DFT results

| Formula | Case | Method | Remark | Base-10 logarithm of the unimolecular rate constant from the adsorbed state in s⁻¹ at 250 °C |
|---|---|---|---|---|
| amorphous SiO2 with 4.1 OH per nm² | reaction O-H* + RuO4 → O-RuO3(OH)* at a full inhibitor layer of butylphosphonic acid (bound by BuPO3H2 + OH* → PC4H10O3* + H2O; 3.4 per nm²), less one molecule per cell,, 1.45 nm² cell, gas at 10 Pa | transition-state theory on rev-vdW-DF2//r2SCAN+rVV10 | not checked against measurements; an unconfirmed saddle; one patch of a glass that a learned potential made; the slab has a lower form; with estimated vibrations | -0.8 |